Task: estimate the vdW-DF2 result for BuNH2 adsorbed on bare Cu(111) (non-dissociative adsorption, θ = 1.14 nm⁻²).
Answer: closest bonding distance of adsorbate N to surface Cu 2.23 Å